First-principles data

## tetragonal niobium sulfide NbS (I4$_{1}$md)
r²SCAN results
mean Nb Bader volume: 13.9 Å³
mean S Bader volume: 17.3 Å³

## triclinic C$_{28}$H$_{26}$Cu$_{2}$N$_{6}$S$_{4}$ (P-1)
r²SCAN+rVV10 results
mean N Bader volume: 15.6 Å³
mean H Bader volume: 6.1 Å³
mean Cu Bader volume: 13.6 Å³
mean C Bader volume: 10.0 Å³
mean S Bader volume: 27.9 Å³

## trigonal ordered Hf$_{0.25}$Zr$_{0.75}$Al$_{2}$ (P3m1)
r²SCAN results
mean Hf Bader volume: 18.0 Å³
mean Zr Bader volume: 17.2 Å³
mean Al Bader volume: 17.5 Å³

## monoclinic Na2ZnB6O11 (C2/c, monoclinic)
r²SCAN results
mean Na Bader volume: 8.5 Å³
mean Zn Bader volume: 12.0 Å³
mean B Bader volume: 1.4 Å³
mean O Bader volume: 15.6 Å³

## monoclinic Ag$_{2}$HgSiTeSe$_{3}$ (Cm)
r²SCAN+rVV10 results
mean Ag Bader volume: 23.1 Å³
mean Hg Bader volume: 27.4 Å³
mean Si Bader volume: 10.6 Å³
mean Te Bader volume: 35.9 Å³
mean Se Bader volume: 30.3 Å³

## orthorhombic intermetallic TiPd$_{2}$Cu (Pmmn)
r²SCAN results
mean Ti Bader volume: 9.5 Å³
mean Pd Bader volume: 17.3 Å³
mean Cu Bader volume: 12.4 Å³

## hexagonal intermetallic Ru$_{3}$Rh$_{3}$Pt (P6$_{3}$/m)
r²SCAN results
mean Ru Bader volume: 13.3 Å³
mean Rh Bader volume: 13.9 Å³
mean Pt Bader volume: 15.6 Å³

## Ni2Rh5Pt2 (C2/m)
r²SCAN results
mean Ni Bader volume: 10.3 Å³
mean Rh Bader volume: 13.9 Å³
mean Pt Bader volume: 16.2 Å³

## In2UCl4F2 (C2/m)
r²SCAN+rVV10 results
mean In Bader volume: 29.2 Å³
mean U Bader volume: 18.4 Å³
mean Cl Bader volume: 29.7 Å³
mean F Bader volume: 15.8 Å³

## rhombohedral zinc tin arsenide ZnSnAs$_{2}$ (R3m)
r²SCAN+rVV10 results
mean Zn Bader volume: 16.2 Å³
mean Sn Bader volume: 24.7 Å³
mean As Bader volume: 29.5 Å³

## orthorhombic magnesium titanium oxide Mg$_{3}$Ti$_{2}$O$_{7}$ (Cmc2$_{1}$)
r²SCAN results
mean Mg Bader volume: 4.8 Å³
mean Ti Bader volume: 6.7 Å³
mean O Bader volume: 13.3 Å³

## LaPdZn2Al (Imm2)
r²SCAN results
mean La Bader volume: 22.6 Å³
mean Pd Bader volume: 26.1 Å³
mean Zn Bader volume: 18.5 Å³
mean Al Bader volume: 12.8 Å³

## Cs4AgSb2Cl12 (R-3m)
r²SCAN+rVV10 results
mean Cs Bader volume: 37.2 Å³
mean Ag Bader volume: 16.9 Å³
mean Sb Bader volume: 17.0 Å³
mean Cl Bader volume: 31.2 Å³

## monoclinic barium palladium aluminum germanide Ba$_{2}$Pd$_{6}$AlGe (C2/m)
r²SCAN results
mean Ba Bader volume: 26.3 Å³
mean Pd Bader volume: 23.3 Å³
mean Al Bader volume: 8.9 Å³
mean Ge Bader volume: 17.8 Å³

## orthorhombic neptunium selenide Np$_{3}$Se$_{5}$ (Pnma)
r²SCAN results
mean Np Bader volume: 21.1 Å³
mean Se Bader volume: 28.5 Å³

## monoclinic intermetallic Cs$_{4}$Pb$_{9}$ (P2$_{1}$/c)
r²SCAN results
mean Cs Bader volume: 46.2 Å³
mean Pb Bader volume: 45.9 Å³

## orthorhombic intermetallic Y$_{6}$Cu$_{5}$Ag (Cmmm)
r²SCAN results
mean Y Bader volume: 16.8 Å³
mean Cu Bader volume: 25.2 Å³
mean Ag Bader volume: 28.6 Å³

## Ba2MnZn2As2O2 (I4/mmm)
r²SCAN results
mean Ba Bader volume: 23.8 Å³
mean Mn Bader volume: 11.9 Å³
mean Zn Bader volume: 14.7 Å³
mean As Bader volume: 28.5 Å³
mean O Bader volume: 13.9 Å³

## trigonal titanium vanadium gallium nitride Ti$_{3}$VGa$_{2}$N$_{2}$ (P3m1)
r²SCAN results
mean Ti Bader volume: 9.6 Å³
mean V Bader volume: 10.0 Å³
mean Ga Bader volume: 20.0 Å³
mean N Bader volume: 10.9 Å³

## monoclinic titanium niobium carbide TiNb$_{5}$C$_{6}$ (C2/m)
r²SCAN results
mean Ti Bader volume: 8.0 Å³
mean Nb Bader volume: 10.8 Å³
mean C Bader volume: 11.8 Å³

## rhombohedral intermetallic Sr$_{2}$IrZn (R3m)
r²SCAN+rVV10 results
mean Sr Bader volume: 34.6 Å³
mean Ir Bader volume: 38.2 Å³
mean Zn Bader volume: 20.4 Å³

## rhombohedral palladium gold antimonide Pd$_{3}$AuSb$_{8}$ (R-3)
r²SCAN results
mean Pd Bader volume: 19.9 Å³
mean Au Bader volume: 23.7 Å³
mean Sb Bader volume: 25.0 Å³

## KBaSbO4 (I4mm)
r²SCAN results
mean K Bader volume: 17.9 Å³
mean Ba Bader volume: 24.0 Å³
mean Sb Bader volume: 9.0 Å³
mean O Bader volume: 14.5 Å³

## monoclinic barium copper phosphide Ba$_{2}$CuP$_{2}$ (C2/m)
r²SCAN+rVV10 results
mean Ba Bader volume: 26.9 Å³
mean Cu Bader volume: 16.9 Å³
mean P Bader volume: 28.7 Å³